| formula | space group | functional | result |
|---|---|---|---|
| Ba2Pt4Ge3Bi | P-4m2, No. 115 | DFT (r2SCAN) | unscreened intraband plasma energy 3.97 eV; smallest principal Drude plasma energy ħω_p 2.57 eV; lowest plasmon energy 12.39 eV; −ε_1/ε_2 at 633 nm 0.15; solar absorptivity of the opaque material 41 %; visible light transmission (VLT) through a 10 nm film 28 % |
| Hf-Ir-Zn compound HfIrZn11 | C2/m, No. 12 | DFT (r2SCAN) | plasma frequency 4.22 eV; root-mean-square Fermi velocity 5.98 ×10⁵ m/s; λ × ρ_0 17.5 ×10⁻¹⁶ Ω m²; ω_p,min 3.89 eV; Drude plasma energy (maximum over directions) 4.56 eV; figure of merit ρλ along the optimal transport axis 15.5 ×10⁻¹⁶ Ω m² |
| Ca6Ag5Ga | Cmmm | DFT (r2SCAN) | ε_2^inter(0.5 eV) 97; ε_2^inter(0.75 eV) 39; ε_2^inter(1 eV) 14; ε_2^inter(1.25 eV) 7.4; ε_2^inter(1.5 eV) 6.4; ε_2^inter(2 eV) 5.3 |
| Yb-Ga compound YbGa5 | I4/mmm, No. 139 | DFT (r2SCAN) | Ga 4p PDOS per atom integrated over occupied states 2.1; occupied Ga 4p band centre relative to E_F -3.95 eV |